First-principles data

crystal & system & method & remark & ⁶⁹Ga isotropic hyperfine coupling [MHz] & ⁶⁹Ga anisotropic hyperfine parameter b (A∥ = a + 2b) [MHz] \\
\hline
gallium nitride & Mg–P complex (Mg_Ga–P_N), charge 0, spin 1/2, about C3v symmetry, nucleus: Ga with 4 N at 1.93 to 1.98 Å, 4.92 Å from the atom with the most spin, mean of 3 alike & PBEsol on HSE06 geometries & rough, as it's sensitive to the k-mesh; the isotropic part lacks core polarization & -3.66 & 3.58 \\